{"formula": "hexagonal Ge1 Ni7", "sg": "P6̄m2", "xc": "r2SCAN", "atomic volume [A^3/atom]": 10.8}
{"formula": "monoclinic Cl1 Hg1 Te1", "sg": "C2/m", "xc": "r²SCAN+rVV10", "atomic volume [A^3/atom]": 31.0}